Q: What does SOGGA give for the (10-10) surface of RhCo3Pt2 [P-3m1] (4.6 Å film)?
A: The E_vac − EF is 5.04 eV.

Q: What does mBEEF give for the (001) surface of Sc4FeBi [C2/c] (7.7 Å film)?
A: The E_vac − EF is 3.39 eV.

Q: What does r2SCAN give for a (11-20) slab of SrGaSi [P-6m2] (22.9-Å-thick slab)?
A: The E_vac − EF is 3.71 eV.

Q: What does PBEsol give for a (1 0 0) slab of HfNb2VC4 [I4/mmm] (8.9-Å-thick slab) (remark: doubtful)?
A: The E_vac − EF is 3.70 eV.

Task: estimate the optB88-vdW result for a (0 0 1) slab of VIr2 [I4_1/amd] (17.3-Å-thick slab).
Answer: E_vac − EF 4.78 eV

Q: What does TM give for the (10-11) surface of BaGa2Ge2 [P-3m1] (10.0 Å film) (remark: doubtful)?
A: The E_vac − EF is 3.30 eV.

Q: What does r2SCAN+D3(BJ) give for a (1 0 0) slab of Nb3Ge2 [P4/mbm] (6.8-Å-thick slab)?
A: The E_vac − EF is 4.28 eV.

Q: What does N12 give for a (1 1 0) slab of Sr5AgZn4 [P4/mmm] (5.4-Å-thick slab)?
A: The E_vac − EF is 2.33 eV.

Task: estimate the r2SCAN result for a (100) thin film of Zr2Ge (~8 Å thick, outermost Ge replaced by Sn).
Answer: E_vac − EF 3.96 eV

Q: What does HSE12s give for a (1 1 0) slab of Fe5CoNi4 [P4/mmm] (5.2-Å-thick slab)?
A: The E_vac − EF is 4.17 eV.

Task: estimate the PBEsol result for a (1 0 0) slab of PtNiSi [P4/nmm] (12.4-Å-thick slab).
Answer: E_vac − EF 4.98 eV

Q: What does vdW-DF give for a (1 0 0) slab of Ta5W [Cmmm] (13.8-Å-thick slab)?
A: The E_vac − EF is 4.27 eV.

Task: estimate the HSE06 result for the (10-10) surface of Sc2Fe3Cu [P63/mmc] (8.3 Å film).
Answer: E_vac − EF 3.21 eV

Task: estimate the optB88-vdW result for a (100) film of ZrIrSi (about 13 Å thick, with Sn for the outermost Si).
Answer: E_vac − EF 4.29 eV

Task: estimate the PBEsol result for a (1 1 0) slab of Pd5Zn4Al [P4/mmm] (4.4-Å-thick slab).
Answer: E_vac − EF 4.68 eV

Task: estimate the r2SCAN+SOC result for a (1 1 0) slab of NaCl-type neptunium monotelluride (4.3-Å-thick slab).
Answer: E_vac − EF 3.42 eV

Q: What does r2SCAN give for a (0001) slab of Rh3Pt [P6_3/mmc] (4.4-Å-thick slab)?
A: The E_vac − EF is 5.32 eV.

Q: What does HSE06 give for the (11-20) surface of Ti4GeC2Bi [P-6m2] (7.9 Å film)?
A: The E_vac − EF is 3.79 eV.

Task: estimate the r2SCAN result for a (1 0 0) slab of CoAg3Cu2 [C2/m] (12.3-Å-thick slab).
Answer: E_vac − EF 4.26 eV

Q: What does LDA give for a (001) thin film of IrPt (~8 Å thick, outermost Ir replaced by Co)?
A: The E_vac − EF is 5.17 eV.

Q: What does r2SCAN give for a (1 0 0) slab of CaNbIr2Al [I-4m2] (4.1-Å-thick slab)?
A: The E_vac − EF is 3.79 eV.

Task: estimate the PBEsol result for a (11-20) slab of LiSrZnF6 [P312] (7.7-Å-thick slab).
Answer: E_vac − EF 8.62 eV

Q: What does r2SCAN give for a (1 0 0) slab of CeNi2P2 [I4/mmm] (3.9-Å-thick slab)?
A: The E_vac − EF is 3.56 eV.

Task: estimate the LDA result for a (1 0 0) slab of Pd2AuGa2 [P4/mbm] (10.7-Å-thick slab).
Answer: E_vac − EF 5.16 eV

Q: What does HSE06 give for a (1 1 1) slab of Ni6Zn2N [Fm-3m] (8.3-Å-thick slab)?
A: The E_vac − EF is 5.35 eV.

Q: What does r2SCAN+SOC give for a (1 1 0) slab of Sr4Cu2Al3 [C2/m] (11.7-Å-thick slab)?
A: The E_vac − EF is 2.44 eV.

Task: estimate the HSE06 result for a (1 0 0) slab of cobalt monogermanide [Pnma] (10.7-Å-thick slab) (remark: doubtful).
Answer: E_vac − EF 4.60 eV

Q: What does HSE06 give for a (11-20) thin film of LaNiSi2 (~8 Å thick, indexed on the ordered crystal's axes, outermost La replaced by Y)?
A: The E_vac − EF is 4.22 eV.

Q: What does HSE06 give for a (10-10) slab of CoPd [P-3m1] (4.6-Å-thick slab)?
A: The E_vac − EF is 4.73 eV.

Task: estimate the r2SCAN result for the (10-10) surface of Sn2GeSi [P-3m1] (11.0 Å film, hydrogen-capped).
Answer: E_vac − EF 4.22 eV

Q: What does HISS give for a (001) thin film of Cu2Al (around 11 Å in thickness)?
A: The E_vac − EF is 4.43 eV.

Task: estimate the r2SCAN result for a (001) thin film of Pd2Te (~12 Å thick, outermost Pd replaced by Ag).
Answer: E_vac − EF 3.91 eV